Simulation summary

substitutional carbon impurity at the a-Ti0.62(Si,Ge)0.38-on-Si0.5Ge0.5 contact (sample 1, atomic plane 4, Si site 1, first shell of 2 Ge and 2 Si)
functional: DFT-r2SCAN
extra volume due to the impurity atom: -15.6 Å3
energy change remaining after removal of the dopant: 0.00063 eV
absolute value of the volume change that persists after the dopant is removed: 0.017 Å3